Relaxed structures from a DFT study of Cu on B's site in BN (F-43m)

They can include metastable forms and reference structures, such as a clean host or a free molecule. Learned potentials proposed many of the starting structures, and made any amorphous part.

A periodic cell (B107CuN108, net moment 2 μB), relaxed in HSE06:
216
Lattice="0 10.8294 0 -10.8294 0 0 0 0 10.8294" pbc="T T T"
B -10.812 0.013 0.004
B -3.586 0.035 0.02
B -9.021 1.808 0.001
B -5.414 1.807 0
B -1.791 1.822 0.004
B -10.826 3.614 0.001
B -7.224 3.606 0.002
B -3.61 3.61 0.001
B -9.029 5.41 0.002
B -5.429 5.397 0.008
B -1.806 5.414 0
B -10.827 7.22 0
B -7.237 7.205 0.007
B -3.645 7.18 0.025
B -9.024 9.024 0.001
B -5.454 8.989 0.025
B -1.769 9.048 0.02
B -7.22 10.828 -0.001
N -9.918 0.909 0.907
N -6.316 0.901 0.9
N -2.698 0.932 0.927
N -8.122 2.706 0.904
N -4.513 2.709 0.904
N -0.896 2.716 0.907
N -9.928 4.512 0.904
N -6.325 4.502 0.909
N -2.707 4.51 0.905
N -8.132 6.31 0.909
N -4.521 6.281 0.935
N -0.904 6.318 0.9
N -9.925 8.121 0.904
N -6.353 8.113 0.935
N -2.714 8.127 0.894
N -8.124 9.927 0.905
N -4.508 9.921 0.894
N -0.873 9.936 0.927
B -9.021 0.002 1.807
B -1.796 0.009 1.815
B -10.825 1.809 1.807
B -7.219 1.803 1.804
B -3.607 1.817 1.814
B -9.025 3.609 1.806
B -5.417 3.606 1.808
B -1.803 3.613 1.807
B -7.225 5.409 1.809
B -3.615 5.401 1.817
B -0.001 5.416 1.804
B -9.028 7.217 1.808
B -5.425 7.209 1.817
B -1.808 7.222 1.8
B -10.818 9.027 1.814
B -7.233 9.019 1.817
B -3.61 9.024 1.8
B -5.412 10.826 1.8
N -8.12 0.903 2.707
N -4.512 0.903 2.706
N -0.896 0.908 2.712
N -9.925 2.709 2.708
N -6.318 2.705 2.707
N -2.705 2.714 2.712
N -8.124 4.51 2.709
N -4.514 4.504 2.715
N -0.902 4.514 2.707
N -9.929 6.316 2.707
N -6.324 6.31 2.715
N -2.708 6.316 2.707
N -8.13 8.12 2.715
N -4.514 8.12 2.706
N -0.902 8.122 2.706
N -9.921 9.929 2.712
N -6.318 9.926 2.707
N -2.705 9.929 2.706
B -10.825 0.003 3.61
B -7.219 0.001 3.606
B -3.608 0.001 3.607
B -9.023 1.806 3.609
B -5.415 1.805 3.606
B -1.802 1.809 3.61
B -10.828 3.611 3.609
B -7.221 3.608 3.609
B -3.61 3.61 3.61
B -9.026 5.414 3.609
B -5.418 5.411 3.612
B -1.804 5.415 3.606
B -7.224 7.216 3.612
B -3.61 7.219 3.607
B 0.001 7.219 3.606
B -9.025 9.024 3.61
B -5.415 9.024 3.607
B -1.803 9.026 3.607
N -9.925 0.905 4.511
N -6.319 0.905 4.506
N -2.705 0.906 4.508
N -8.122 2.708 4.51
N -4.513 2.711 4.506
N -0.9 2.709 4.511
N -9.926 4.512 4.51
N -6.319 4.511 4.512
N -2.706 4.509 4.506
N -8.124 6.315 4.512
N -4.514 6.315 4.51
N -0.9 6.315 4.506
N -9.923 8.122 4.506
N -6.319 8.12 4.51
N -2.706 8.122 4.51
N -8.125 9.928 4.506
N -4.512 9.928 4.509
N -0.899 9.929 4.508
B -9.024 0.002 5.41
B -5.418 0.006 5.402
B -1.801 0.003 5.41
B -10.827 1.807 5.412
B -7.221 1.807 5.41
B -3.609 1.817 5.401
B -9.024 3.61 5.412
B -5.416 3.61 5.411
B -1.802 3.611 5.41
B -10.827 5.414 5.41
B -7.221 5.413 5.414
B -3.61 5.405 5.403
B -9.024 7.218 5.411
B -5.417 7.218 5.412
B -1.799 7.216 5.402
B -10.818 9.025 5.402
B -7.229 9.024 5.403
B -3.608 9.026 5.412
N -8.124 0.906 6.311
N -4.514 0.928 6.291
N -0.899 0.905 6.314
N -9.926 2.709 6.314
N -6.32 2.711 6.311
N -2.705 2.712 6.311
N -8.123 4.512 6.314
N -4.514 4.51 6.312
N -0.898 4.51 6.311
N -9.923 6.314 6.311
N -6.319 6.316 6.316
N -2.704 6.296 6.295
N -8.125 8.121 6.312
N -4.512 8.122 6.315
N -0.877 8.12 6.291
N -9.922 9.929 6.311
N -6.338 9.931 6.294
N -2.705 9.929 6.312
B -10.822 0.004 7.215
B -7.23 0.005 7.212
B -3.613 0.033 7.191
B -9.024 1.808 7.215
B -5.419 1.817 7.211
B -1.801 1.812 7.215
B -10.826 3.611 7.216
B -7.222 3.61 7.216
B -3.609 3.611 7.215
B -9.024 5.413 7.216
B -5.417 5.411 7.218
B -1.799 5.404 7.212
B -10.818 7.216 7.211
B -7.224 7.217 7.218
B -3.604 7.193 7.195
B -9.023 9.025 7.215
B -5.441 9.03 7.195
B -1.772 9.021 7.191
N -2.582 8.011 7.996
N -4.623 10.052 7.996
N -9.92 0.908 8.118
N -6.339 0.925 8.116
N -2.701 0.915 8.119
N -8.126 2.712 8.119
N -4.513 2.71 8.118
N -0.897 2.714 8.118
N -9.923 4.508 8.119
N -6.322 4.507 8.119
N -2.706 4.51 8.119
N -8.127 6.312 8.119
N -4.516 6.308 8.123
N -0.88 6.296 8.116
N -9.924 8.121 8.118
N -6.326 8.118 8.123
N -8.124 9.928 8.119
N -0.89 9.933 8.119
B -9.022 0.003 9.022
B -5.441 0.028 9.016
B -1.755 0.05 9.036
B -10.81 1.824 9.024
B -7.229 1.815 9.023
B -3.606 1.811 9.021
B -9.025 3.61 9.024
B -5.417 3.609 9.023
B -1.802 3.612 9.022
B -10.819 5.405 9.023
B -7.239 5.395 9.027
B -3.613 5.411 9.022
B -9.025 7.217 9.023
B -5.464 7.17 9.05
B -1.777 7.193 9.016
B -10.823 9.028 9.021
B -7.223 9.022 9.022
Cu -3.619 9.016 9.091
N -8.122 0.905 9.927
N -4.508 0.908 9.924
N -0.859 0.945 9.928
N -9.918 2.717 9.927
N -6.32 2.708 9.927
N -2.704 2.711 9.927
N -8.133 4.501 9.928
N -4.516 4.508 9.928
N -0.9 4.512 9.927
N -9.926 6.315 9.927
N -6.364 6.271 9.93
N -2.712 6.312 9.924
N -8.126 8.119 9.928
N -0.897 8.126 9.924
N -9.923 9.93 9.927
N -6.322 9.922 9.924
N -2.544 10.09 10.031
N -4.683 7.95 10.054

A periodic cell (B107CuN108, charge -1, net moment 1 μB), relaxed in HSE06:
216
Lattice="0 10.8294 0 -10.8294 0 0 0 0 10.8294" pbc="T T T"
B -10.819 0.009 0.006
B -3.583 0.036 0.034
B -9.02 1.806 0
B -1.796 1.818 0.01
B -10.825 3.613 0
B -7.222 3.607 0.001
B -3.609 3.61 0.001
B -9.027 5.414 0
B -5.422 5.401 0.01
B -7.228 7.211 0.007
B -3.638 7.185 0.033
B -5.426 8.988 0.026
B -1.794 9.059 0.024
N -9.918 0.908 0.907
N -6.315 0.902 0.901
N -2.702 0.945 0.943
N -8.121 2.706 0.904
N -4.513 2.711 0.906
N -0.894 2.716 0.908
N -9.926 4.513 0.903
N -6.324 4.503 0.909
N -2.705 4.508 0.906
N -8.129 6.311 0.907
N -4.516 6.274 0.944
N -0.903 6.318 0.9
N -9.926 8.122 0.902
N -6.349 8.115 0.937
N -2.709 8.123 0.911
N -8.122 9.927 0.903
N -4.51 9.927 0.913
N -0.872 9.935 0.933
B -9.02 0.001 1.804
B -1.797 0.011 1.817
B -10.824 1.808 1.807
B -7.217 1.803 1.802
B -3.605 1.821 1.82
B -9.023 3.61 1.804
B -5.416 3.607 1.807
B -1.801 3.613 1.806
B -7.223 5.411 1.807
B -3.613 5.399 1.82
B 0 5.417 1.802
B -9.027 7.218 1.805
B -5.422 7.208 1.817
B -1.807 7.223 1.803
B -10.818 9.029 1.814
B -7.23 9.019 1.815
B -3.609 9.025 1.805
B -5.411 10.826 1.804
N -8.121 0.904 2.706
N -4.513 0.907 2.711
N -0.894 0.909 2.714
N -9.924 2.709 2.708
N -6.319 2.706 2.707
N -2.704 2.717 2.716
N -8.123 4.51 2.708
N -4.513 4.502 2.716
N -0.898 4.513 2.706
N -9.926 6.315 2.706
N -6.324 6.31 2.715
N -2.705 6.313 2.71
N -8.13 8.12 2.713
N -4.514 8.119 2.711
N -0.897 8.121 2.709
N -9.918 9.929 2.712
N -6.321 9.928 2.71
N -2.703 9.93 2.711
B -10.825 0.002 3.611
B -7.221 0.001 3.607
B -3.608 0.002 3.609
B -9.023 1.805 3.609
B -5.416 1.807 3.606
B -1.801 1.808 3.611
B -10.827 3.61 3.609
B -7.22 3.609 3.609
B -3.608 3.61 3.609
B -9.023 5.414 3.609
B -5.416 5.411 3.612
B -1.801 5.412 3.606
B -10.825 7.218 3.606
B -7.222 7.218 3.611
B -3.609 7.217 3.608
B -9.023 9.024 3.609
B -5.415 9.024 3.609
B -1.802 9.025 3.608
N -9.925 0.904 4.512
N -6.323 0.908 4.504
N -2.704 0.907 4.507
N -8.123 2.708 4.51
N -4.513 2.716 4.503
N -0.898 2.707 4.511
N -9.923 4.51 4.51
N -6.319 4.512 4.512
N -2.704 4.503 4.502
N -8.121 6.315 4.512
N -4.513 6.312 4.507
N -0.894 6.31 4.503
N -9.918 8.12 4.505
N -6.32 8.121 4.509
N -2.703 8.119 4.507
N -8.128 9.928 4.506
N -4.514 9.93 4.507
N -0.896 9.928 4.508
B -9.026 0.001 5.413
B -5.419 0.01 5.401
B -7.222 1.808 5.411
B -3.611 1.82 5.398
B 0.001 1.803 5.415
B -9.023 3.61 5.413
B -5.416 3.612 5.411
B -1.801 3.607 5.41
B -10.824 5.412 5.41
B -7.217 5.416 5.416
B -3.605 5.399 5.398
B -9.02 7.218 5.413
B -5.411 7.222 5.413
B -1.796 7.209 5.4
B -10.817 9.02 5.403
B -7.228 9.028 5.404
B -3.608 9.025 5.412
B -1.805 10.827 5.413
N -8.127 0.907 6.311
N -4.514 0.942 6.276
N -0.902 0.902 6.316
N -9.925 2.706 6.315
N -6.323 2.714 6.31
N -2.704 2.711 6.311
N -8.121 4.512 6.315
N -4.513 4.508 6.311
N -0.894 4.504 6.309
N -9.918 6.312 6.311
N -6.315 6.317 6.317
N -2.702 6.275 6.274
N -8.121 8.122 6.315
N -4.509 8.121 6.305
N -0.87 8.115 6.282
N -9.925 9.927 6.315
N -6.343 9.933 6.286
N -2.707 9.927 6.304
B -7.227 0.007 7.212
B -3.629 0.035 7.184
B -9.026 1.805 7.218
B -5.419 1.817 7.208
B -1.805 1.806 7.221
B -10.825 3.608 7.217
B -7.221 3.612 7.217
B -3.608 3.61 7.216
B -9.02 5.414 7.217
B -5.411 5.415 7.222
B -1.797 5.402 7.207
B -10.819 7.213 7.21
B -7.211 7.224 7.224
B -3.583 7.185 7.183
B -9.023 9.025 7.219
B -1.792 8.992 7.191
B -5.423 9.054 7.193
B -0.006 10.825 7.223
N -2.587 7.969 7.959
N -4.621 10.079 7.969
N -9.925 0.904 8.121
N -6.343 0.933 8.115
N -2.707 0.915 8.121
N -8.128 2.713 8.12
N -4.514 2.711 8.118
N -0.896 2.711 8.12
N -9.918 4.506 8.119
N -6.321 4.509 8.12
N -2.703 4.508 8.118
N -8.122 6.316 8.121
N -4.51 6.306 8.121
N -0.872 6.285 8.113
N -9.925 8.121 8.119
N -6.309 8.126 8.126
N -8.121 9.928 8.12
N -0.907 9.923 8.125
B -9.023 0 9.023
B -5.423 0.025 8.994
B -10.817 1.816 9.028
B -7.228 1.814 9.02
B -3.608 1.807 9.023
B -9.023 3.61 9.024
B -5.415 3.61 9.024
B -1.802 3.61 9.023
B -10.818 5.405 9.019
B -7.23 5.403 9.029
B -3.609 5.414 9.023
B -9.023 7.22 9.023
B -1.794 7.194 8.989
B -7.209 9.024 9.024
Cu -3.607 9.021 9.027
B -0.008 9.025 9.023
B -1.791 0.028 9.056
B -5.426 7.192 9.06
N -8.121 0.903 9.926
N -4.509 0.914 9.927
N -0.87 0.937 9.932
N -9.918 2.714 9.928
N -6.321 2.71 9.927
N -2.703 2.712 9.929
N -8.13 4.505 9.928
N -4.514 4.508 9.929
N -0.897 4.51 9.927
N -9.926 6.316 9.926
N -6.349 6.282 9.933
N -2.709 6.307 9.925
N -8.122 8.12 9.928
N -0.909 8.128 9.92
N -9.925 9.929 9.927
N -6.309 9.922 9.922
N -4.64 7.961 10.087
N -2.587 10.09 10.079
B -5.411 1.805 10.826
B -1.807 5.416 10.825
B -0.007 7.225 10.823
B -9.023 9.025 10.828
B -7.211 10.824 10.824

A periodic cell (B107CuN108, charge -2), relaxed in HSE06:
216
Lattice="0 10.8294 0 -10.8294 0 0 0 0 10.8294" pbc="T T T"
B -5.407 1.811 0.006
B -7.213 3.617 0.006
B -0.006 7.212 0.006
B -1.812 9.018 0.006
N -2.55 4.355 0.745
N -4.669 6.474 0.745
N -9.918 0.893 0.899
N -6.321 0.899 0.901
N -2.704 0.898 0.899
N -8.125 2.703 0.901
N -4.509 2.7 0.904
N -0.862 2.667 0.895
N -9.923 4.509 0.899
N -6.324 4.515 0.904
N -8.126 6.32 0.899
N -0.895 6.314 0.905
N -9.924 8.126 0.901
N -2.71 8.129 0.905
N -6.357 8.162 0.895
N -8.131 9.936 0.899
N -4.515 9.93 0.899
N -0.898 9.929 0.901
B -9.024 0 1.804
B -5.415 0 1.804
B -1.804 0 1.804
B -10.818 1.793 1.797
B -7.23 1.793 1.811
B -3.609 1.811 1.804
B -9.024 3.609 1.804
B -5.425 3.599 1.84
B -1.794 3.599 1.767
B -7.213 5.415 1.804
Cu -3.61 5.413 1.805
B -0.006 5.414 1.804
B -9.024 7.22 1.804
B -5.425 7.23 1.767
B -1.794 7.23 1.841
B -10.818 9.036 1.811
B -7.23 9.036 1.797
B -3.609 9.018 1.804
N -8.131 0.893 2.709
N -4.515 0.898 2.71
N -0.898 0.899 2.707
N -9.924 2.703 2.707
N -6.357 2.667 2.713
N -2.71 2.7 2.704
N -8.125 4.509 2.71
N -0.895 4.515 2.704
N -9.923 6.32 2.71
N -6.324 6.314 2.704
N -8.125 8.126 2.707
N -4.509 8.129 2.704
N -0.862 8.162 2.713
N -9.918 9.936 2.709
N -6.321 9.929 2.707
N -2.704 9.93 2.71
N -4.669 4.355 2.864
N -2.55 6.474 2.863
B -10.828 0.003 3.61
B -3.609 0 3.609
B -9.027 1.803 3.61
B -5.423 1.796 3.617
B -1.812 1.811 3.602
B -7.228 3.601 3.617
B -3.646 3.599 3.619
B -0.006 3.617 3.602
B -9.024 5.414 3.609
B -5.425 5.378 3.619
B -1.794 5.451 3.619
B -10.82 7.228 3.617
B -7.213 7.212 3.602
B -3.573 7.23 3.619
B -9.021 9.026 3.61
B -5.407 9.018 3.602
B -1.796 9.033 3.617
B -7.221 10.826 3.61
N -9.927 0.903 4.514
N -6.324 0.893 4.519
N -2.706 0.899 4.515
N -8.131 2.699 4.519
N -0.904 2.708 4.51
N -9.924 4.511 4.515
N -2.71 4.515 4.518
N -8.125 6.318 4.515
N -4.509 6.314 4.518
N -9.917 8.129 4.519
N -6.315 8.12 4.51
N -8.121 9.926 4.514
N -4.513 9.929 4.515
N -0.895 9.936 4.519
N -4.519 2.667 4.551
N -6.357 4.505 4.551
N -0.862 6.324 4.551
N -2.7 8.162 4.551
B -9.024 0 5.414
B -1.803 0.003 5.415
B -7.222 1.801 5.417
B -3.616 1.793 5.425
B -0.003 1.808 5.411
B -9.027 3.608 5.415
B -5.423 3.601 5.422
B -1.812 3.617 5.408
B -10.818 5.421 5.425
B -7.23 5.408 5.425
B -3.609 5.415 5.407
B -9.021 7.22 5.415
B -5.407 7.212 5.408
B -1.796 7.228 5.422
B -10.826 9.027 5.417
B -7.216 9.021 5.411
B -3.603 9.036 5.425
B -5.415 10.826 5.415
N -8.124 0.9 6.319
N -4.514 0.893 6.325
N -0.9 0.903 6.316
N -9.927 2.704 6.316
N -6.324 2.699 6.326
N -2.706 2.703 6.319
N -8.131 4.51 6.325
N -4.515 4.509 6.32
N -0.898 4.511 6.319
N -9.918 6.319 6.325
N -6.321 6.318 6.319
N -2.704 6.32 6.32
N -8.121 8.124 6.316
N -4.513 8.126 6.319
N -0.895 8.129 6.326
N -9.924 9.929 6.319
N -6.319 9.926 6.316
N -2.705 9.936 6.325
B -7.22 0 7.219
B -3.609 0 7.219
B 0.001 0 7.219
B -9.024 1.804 7.219
B -5.415 1.803 7.222
B -1.803 1.803 7.215
B -10.828 3.608 7.215
B -7.221 3.608 7.222
B -3.609 3.609 7.219
B -9.024 5.414 7.219
B -5.415 5.415 7.219
B -1.804 5.414 7.219
B -10.828 7.22 7.222
B -7.221 7.22 7.215
B -3.609 7.22 7.219
B -9.024 9.025 7.219
B -5.415 9.026 7.215
B -1.803 9.026 7.222
N -9.924 0.9 8.119
N -6.319 0.903 8.122
N -2.705 0.893 8.112
N -8.121 2.704 8.122
N -4.513 2.703 8.118
N -0.895 2.699 8.112
N -9.918 4.51 8.112
N -6.321 4.511 8.118
N -2.704 4.509 8.117
N -8.131 6.319 8.112
N -4.515 6.32 8.117
N -0.898 6.318 8.119
N -9.927 8.124 8.122
N -6.325 8.129 8.112
N -2.706 8.126 8.119
N -8.124 9.929 8.119
N -4.514 9.936 8.112
N -0.9 9.926 8.122
B -9.024 0 9.023
B -5.415 0.003 9.022
B -10.826 1.801 9.02
B -7.216 1.808 9.027
B -3.603 1.793 9.012
B -9.021 3.608 9.022
B -5.407 3.617 9.03
B -1.796 3.601 9.015
B -10.818 5.408 9.012
B -7.23 5.421 9.012
B -3.609 5.414 9.03
B -9.027 7.22 9.022
B -5.423 7.228 9.015
B -1.812 7.212 9.03
B -7.222 9.027 9.02
B -3.616 9.036 9.012
B -0.003 9.021 9.027
B -1.803 10.826 9.022
N -8.121 0.903 9.924
N -4.513 0.899 9.922
N -0.895 0.893 9.919
N -9.917 2.699 9.918
N -6.315 2.708 9.928
N -2.7 2.667 9.886
N -8.125 4.511 9.922
N -4.509 4.515 9.919
N -0.862 4.505 9.886
N -9.924 6.318 9.922
N -6.357 6.324 9.886
N -2.71 6.314 9.919
N -8.131 8.129 9.919
N -0.904 8.12 9.928
N -4.519 8.162 9.886
N -9.927 9.926 9.924
N -6.325 9.936 9.918
N -2.706 9.929 9.922
B -7.221 0.003 10.827
B -3.609 0 10.828
B -9.021 1.803 10.827
B -1.796 1.796 10.82
B -10.82 3.601 10.82
B -3.573 3.599 10.818
B -9.024 5.414 10.828
B -1.794 5.378 10.818
B -5.425 5.451 10.818
B -7.228 7.228 10.82
B -3.646 7.23 10.818
B -9.027 9.026 10.827
B -5.423 9.033 10.82
B -10.828 10.826 10.827
